Al3Sc (scandium trialuminide) (space group #221), one N atom captured by the Sc monovacancy, 4 Al and 1 Sc around the nitrogen atom; RPBE on rescaled r2SCAN geometries (remark: not checked against measurements); binding energy of interstitial N to the vacancy (positive if they attract, without zero-point energy): 0.23 eV; binding energy of interstitial N to the vacancy (positive if they attract, with zero-point energy from r2SCAN): 0.23 eV